{"compound": "an isolated pair of neutral N atoms", "system": "lowest electronic state found", "method": "scalar-relativistic r2SCAN", "energy of the next electron configuration found above the lowest at 0.05 Å separation [eV]": 0.28, "energy of the next electron configuration found above the lowest at 0.07 Å separation [eV]": 0.98, "energy of the next electron configuration found above the lowest at 0.125 Å separation [eV]": 0.94, "energy of the next electron configuration found above the lowest at 0.15 Å separation [eV]": 0.60, "energy of the next electron configuration found above the lowest at 0.2 Å separation [eV]": 0.18, "energy of the next electron configuration found above the lowest at 0.25 Å separation [eV]": 0.05}
{"compound": "rhodium–barium neutral-atom pair in isolation", "system": "energetically lowest electronic state obtained", "method": "scalar-relativistic r2SCAN", "energy of the next electron configuration found above the lowest at 0.6 Å separation [eV]": 0.12, "energy of the next electron configuration found above the lowest at 0.7 Å separation [eV]": 0.09, "energy of the next electron configuration found above the lowest at 0.8 Å separation [eV]": 0.29, "energy of the next electron configuration found above the lowest at 0.9 Å separation [eV]": 0.87}
{"compound": "xenon–osmium neutral-atom pair in isolation", "system": "energetically lowest electronic state obtained", "method": "scalar-relativistic r2SCAN", "energy of the next electron configuration found above the lowest at 1.5 Å separation [eV]": 0.81, "energy of the next electron configuration found above the lowest at 1.6 Å separation [eV]": 0.33, "energy of the next electron configuration found above the lowest at 1.8 Å separation [eV]": 0.02, "energy of the next electron configuration found above the lowest at 2 Å separation [eV]": 0.01, "energy of the next electron configuration found above the lowest at 2.2 Å separation [eV]": 0.08, "energy of the next electron configuration found above the lowest at 2.4 Å separation [eV]": 0.12}
{"compound": "indium–cesium neutral-atom pair in isolation", "system": "energetically lowest electronic state obtained", "method": "scalar-relativistic r2SCAN", "energy of the next electron configuration found above the lowest at 0.35 Å separation [eV]": 0.77, "energy of the next electron configuration found above the lowest at 0.45 Å separation [eV]": 1, "energy of the next electron configuration found above the lowest at 0.6 Å separation [eV]": 0.31, "energy of the next electron configuration found above the lowest at 0.7 Å separation [eV]": 0.02, "energy of the next electron configuration found above the lowest at 0.8 Å separation [eV]": 0.04, "energy of the next electron configuration found above the lowest at 0.9 Å separation [eV]": 0.03}
{"compound": "carbon–sulfur neutral-atom pair in isolation", "system": "energetically lowest electronic state obtained", "method": "scalar-relativistic r2SCAN", "energy of the next electron configuration found above the lowest at 0.07 Å separation [eV]": 0.48, "energy of the next electron configuration found above the lowest at 0.1 Å separation [eV]": 0.41, "energy of the next electron configuration found above the lowest at 0.125 Å separation [eV]": 0.27, "energy of the next electron configuration found above the lowest at 0.7 Å separation [eV]": 0.04, "energy of the next electron configuration found above the lowest at 0.8 Å separation [eV]": 0.44}
{"compound": "rubidium–lanthanum neutral-atom pair in isolation", "system": "energetically lowest electronic state obtained", "method": "scalar-relativistic r2SCAN", "energy of the next electron configuration found above the lowest at 3 Å separation [eV]": 0.12, "energy of the next electron configuration found above the lowest at 3.25 Å separation [eV]": 0.19}
{"compound": "manganese–cobalt neutral-atom pair in isolation", "system": "energetically lowest electronic state obtained", "method": "scalar-relativistic r2SCAN", "energy of the next electron configuration found above the lowest at 1.3 Å separation [eV]": 0.09, "energy of the next electron configuration found above the lowest at 1.4 Å separation [eV]": 0.38, "energy of the next electron configuration found above the lowest at 1.5 Å separation [eV]": 0.45, "energy of the next electron configuration found above the lowest at 1.6 Å separation [eV]": 0.39, "energy of the next electron configuration found above the lowest at 1.8 Å separation [eV]": 0.59, "energy of the next electron configuration found above the lowest at 2 Å separation [eV]": 0.17}
{"compound": "antimony–lanthanum neutral-atom pair in isolation", "system": "energetically lowest electronic state obtained", "method": "scalar-relativistic r2SCAN", "energy of the next electron configuration found above the lowest at 1.8 Å separation [eV]": 0.05, "energy of the next electron configuration found above the lowest at 2 Å separation [eV]": 0.45, "energy of the next electron configuration found above the lowest at 2.2 Å separation [eV]": 0.23, "energy of the next electron configuration found above the lowest at 2.4 Å separation [eV]": 0.49, "energy of the next electron configuration found above the lowest at 2.6 Å separation [eV]": 0.59}
{"compound": "nickel–tungsten neutral-atom pair in isolation", "system": "energetically lowest electronic state obtained", "method": "scalar-relativistic r2SCAN", "energy of the next electron configuration found above the lowest at 0.35 Å separation [eV]": 0.32, "energy of the next electron configuration found above the lowest at 0.5 Å separation [eV]": 0.86, "energy of the next electron configuration found above the lowest at 0.6 Å separation [eV]": 0.56, "energy of the next electron configuration found above the lowest at 0.7 Å separation [eV]": 0.61, "energy of the next electron configuration found above the lowest at 0.9 Å separation [eV]": 0.92, "energy of the next electron configuration found above the lowest at 1 Å separation [eV]": 0.68}
{"compound": "vanadium–manganese neutral-atom pair in isolation", "system": "energetically lowest electronic state obtained", "method": "scalar-relativistic r2SCAN", "energy of the next electron configuration found above the lowest at 0.2 Å separation [eV]": 0.43, "energy of the next electron configuration found above the lowest at 0.35 Å separation [eV]": 0.24, "energy of the next electron configuration found above the lowest at 0.4 Å separation [eV]": 0.68, "energy of the next electron configuration found above the lowest at 0.5 Å separation [eV]": 0.16, "energy of the next electron configuration found above the lowest at 1.2 Å separation [eV]": 0.96, "energy of the next electron configuration found above the lowest at 1.3 Å separation [eV]": 0.99}
{"compound": "an isolated pair of neutral Ru and Bi atoms", "system": "lowest electronic state found", "method": "scalar-relativistic r2SCAN", "energy of the next electron configuration found above the lowest at 0.45 Å separation [eV]": 0.10, "energy of the next electron configuration found above the lowest at 0.7 Å separation [eV]": 0.62, "energy of the next electron configuration found above the lowest at 0.9 Å separation [eV]": 0.10, "energy of the next electron configuration found above the lowest at 1.2 Å separation [eV]": 0.91, "energy of the next electron configuration found above the lowest at 1.3 Å separation [eV]": 0.06, "energy of the next electron configuration found above the lowest at 1.4 Å separation [eV]": 0.18}
{"compound": "manganese–strontium neutral-atom pair in isolation", "system": "energetically lowest electronic state obtained", "method": "scalar-relativistic r2SCAN", "energy of the next electron configuration found above the lowest at 1.4 Å separation [eV]": 0.88, "energy of the next electron configuration found above the lowest at 1.5 Å separation [eV]": 0.26, "energy of the next electron configuration found above the lowest at 1.6 Å separation [eV]": 0.28, "energy of the next electron configuration found above the lowest at 1.8 Å separation [eV]": 0.88, "energy of the next electron configuration found above the lowest at 2 Å separation [eV]": 0.67, "energy of the next electron configuration found above the lowest at 2.2 Å separation [eV]": 0.53}
{"compound": "sodium–phosphorus neutral-atom pair in isolation", "system": "energetically lowest electronic state obtained", "method": "scalar-relativistic r2SCAN", "energy of the next electron configuration found above the lowest at 2.4 Å separation [eV]": 0.51}
{"compound": "rubidium–molybdenum neutral-atom pair in isolation", "system": "energetically lowest electronic state obtained", "method": "scalar-relativistic r2SCAN", "energy of the next electron configuration found above the lowest at 1.2 Å separation [eV]": 0.17, "energy of the next electron configuration found above the lowest at 1.3 Å separation [eV]": 0.52, "energy of the next electron configuration found above the lowest at 1.4 Å separation [eV]": 0.56, "energy of the next electron configuration found above the lowest at 1.5 Å separation [eV]": 0.22, "energy of the next electron configuration found above the lowest at 1.6 Å separation [eV]": 0.04, "energy of the next electron configuration found above the lowest at 1.8 Å separation [eV]": 0.25}
{"compound": "an isolated pair of neutral Ge and Cd atoms", "system": "lowest electronic state found", "method": "scalar-relativistic r2SCAN", "energy of the next electron configuration found above the lowest at 1.3 Å separation [eV]": 0.92}
{"compound": "zirconium–antimony neutral-atom pair in isolation", "system": "energetically lowest electronic state obtained", "method": "scalar-relativistic r2SCAN", "energy of the next electron configuration found above the lowest at 0.35 Å separation [eV]": 0.01, "energy of the next electron configuration found above the lowest at 0.4 Å separation [eV]": 0.11, "energy of the next electron configuration found above the lowest at 0.45 Å separation [eV]": 0.02, "energy of the next electron configuration found above the lowest at 0.5 Å separation [eV]": 0.73, "energy of the next electron configuration found above the lowest at 0.6 Å separation [eV]": 0.19, "energy of the next electron configuration found above the lowest at 0.7 Å separation [eV]": 0.52}